Computed values

| Crystal | Symmetry | System | Theory | Remark | Result |
|---|---|---|---|---|---|
| Co2Al2Si | P-3m1, trigonal | +2% uniaxial strain along [0001] | GGA-PBEsol | - | density of states within about 0.2 eV of the Fermi level 0.607 states/eV per atom; energy relative to the unstrained cell 3.924 meV/atom; uniaxial stress, positive in tension 4.951 GPa |
| CsZn4P2As | P4/mmm, tetragonal | - | r2SCAN meta-GGA | without LO-TO splitting | highest zone-center phonon frequency 311 cm-1 |
| LiTlO | R-3m, rhombohedral | - | rev-vdW-DF2 | doubtful | hole mass (harmonic mean over directions) 1.007 m_e |
| epsilon-Ti2N | P42/mnm | +1.5% uniaxial strain along [110] | PET-OMat-S (machine-learned potential) | - | lowest optical phonon at the zone centre (negative if imaginary) 115.0 cm⁻¹ |
| Sc2CS | R-3m, rhombohedral | - | GGA-PBEsol | - | formation energy -1.4 eV/atom |
| Ag3TaS3Te | R3m, rhombohedral | - | r2SCAN meta-GGA | - | mean electron effective mass 1.23 m_e |
| IrTiCu6 | P4/mmm, tetragonal | - | r2SCAN+SOC | - | formation energy 0.1 eV/atom |
| NbFe4Pd | F-43m | - | HSE06 hybrid DFT | - | net magnetic moment 1.6 μB/atom |
| YNiB2 | Amm2, orthorhombic | +0.75% uniaxial strain along [100] | CHGNet 0.3.0 (machine-learned potential) | - | volume 14 Å³/atom |
| CsRbCu4V2S8 | Pm, monoclinic | - | r2SCAN+rVV10+SOC | - | mean electron effective mass 3.45 m_e |
| ordered Ba0.5Sr0.5O2 | Pmmm, orthorhombic | 1 + 1 superlattice | GGA-PBEsol | doubtful | mean electron effective mass 0.74 m_e |
| Cu2SnCl6 | R3 | +1.5% biaxial strain in the (0001) plane | r2SCAN+D3(BJ)-ATM+SOC | - | energy relative to the unstrained cell 2.022 meV/atom; mean in-plane stress, positive in tension 0.906 GPa |